Calculated properties

Sc-Co-Cu compound Sc$_5$Co$_4$Cu (#123), (110)-oriented surface, 8.7 Å film by optB88-vdW → electron work function 3.32 eV
MgHf2Ir3 (P4/mmm), (110) surface, 6.7 Å film by DFT-r2SCAN → electron work function 4.46 eV
V3Ga2 (P4/mbm), (100) surface, 6.5 Å film by BEEF-vdW → electron work function 4.51 eV
La-Co-Ga compound LaCo$_2$Ga$_5$ (#71), (100)-oriented surface, 7.9 Å film by BEEF-vdW → electron work function 4.46 eV
Pt-Ni compound PtNi$_5$ (#123), (110)-oriented surface, 3.6 Å film by DFT-r2SCAN → electron work function 5.19 eV
Cu-Ga-Al compound CuGaAl (#129), (100)-oriented surface, 10.2 Å film by BEEF-vdW (remark: doubtful) → electron work function 4.63 eV
hafnium vanadium nitride Hf$_2$VN$_3$ (#164), (10-10)-oriented surface, 5.4 Å film by r2SCAN+SOC (remark: doubtful) → electron work function 3.52 eV
La-Pt-Ga compound LaPtGa$_3$ (#107), (100)-oriented surface, 6.5 Å film by DFT-HSE06 → electron work function 3.99 eV
Nb-Ir compound Nb$_8$Ir (#139), (100)-oriented surface, 4.8 Å film by r2SCAN+SOC → electron work function 3.75 eV
Ta-Rh compound TaRh$_2$ (#141), (001)-oriented surface, 17.9 Å film by EV93 → electron work function 4.15 eV
iron aluminum germanide FeAlGe (#129), (001)-oriented surface, 16.4 Å film by rev-vdW-DF2 → electron work function 4.24 eV
Cr-Pd compound Cr$_3$Pd$_2$, (110) thin film, about 8 Å thick, with V for the outermost Cr by DFT-r2SCAN → electron work function 4.75 eV
ruthenium palladium oxide RuPdO$_4$, (010) thin film, about 10 Å thick ({110} on the underlying tetragonal axes) by DFT-PBEsol → electron work function 6.41 eV
Ta-Ru-Al compound Ta$_3$Ru$_4$Al (#166), (11-20)-oriented surface, 6.6 Å film by r2SCAN+rVV10 → electron work function 4.77 eV
IrAlO4 (Cmmm), (100) surface, 9.3 Å film by DFT (LDA) → electron work function 7.35 eV
Y2Zn2Al (P4/mbm), (100) surface, 13.8 Å film by WC → electron work function 2.30 eV
magnesium tungsten nitride Mg$_3$WN$_3$ (#63), (001)-oriented surface, 11.1 Å film by DFT-HSE06 → electron work function 3.17 eV
Ti-Pd-Cu-Zn compound Ti$_2$PdCu$_2$Zn$_2$ (#166), (10-11)-oriented surface, 10.8 Å film by DFT-PBEsol → electron work function 3.38 eV
Sc-Pt compound ScPt, (110) thin film, about 14 Å thick, with Pd for the outermost Pt by DFT-PBEsol → electron work function 3.69 eV
Rh-Cu compound Rh$_5$Cu (#123), (110)-oriented surface, 7.6 Å film by DFT-HSE06 → electron work function 5.13 eV
V4AlC2P (P-6m2), (11-20) surface, 7.4 Å film by DFT-HSE06 → electron work function 4.05 eV
tantalum tungsten molybdenum phosphide TaWMo$_2$P$_4$ (#156), (11-20)-oriented surface, 6.4 Å film by DFT-PBEsol → electron work function 4.52 eV
RuRh2Pt6 (C2/m), (010) surface, 3.9 Å film by DFT-PBEsol → electron work function 5.72 eV
Pd-Ag compound Pd$_3$Ag$_4$ (#71), (010)-oriented surface, 4.0 Å film by DFT-PBEsol (remark: doubtful) → electron work function 4.81 eV
titanium molybdenum nitride Ti$_4$MoN$_4$ (#87), (101)-oriented surface, 10.7 Å film by HISS → electron work function 2.90 eV
gold indium antimonide Au$_3$InSb$_2$ (#139), (001)-oriented surface, 8.6 Å film by DFT-r2SCAN → electron work function 4.62 eV
scandium silicide Sc$_5$Si$_3$ (#140), (101)-oriented surface, 9.5 Å film by r2SCAN+rVV10 → electron work function 3.49 eV
Ba-Ca-Pt compound BaCaPt (#129), (100)-oriented surface, 11.8 Å film by DFT-HSE06 → electron work function 2.62 eV
Co-Pt compound Co$_8$Pt$_3$ (#12), (100)-oriented surface, 11.7 Å film by DFT-r2SCAN → electron work function 4.50 eV
FeAuSb4 (P2/m), (110) surface, 9.4 Å film by DFT-r2SCAN → electron work function 4.61 eV
CaCo2BP (I4mm), (100) surface, 3.6 Å film by v2-sregTM → electron work function 3.45 eV
MgLaIrGe2, (100) film, about 12 Å thick, with Sc for the outermost La by HISS → electron work function 3.92 eV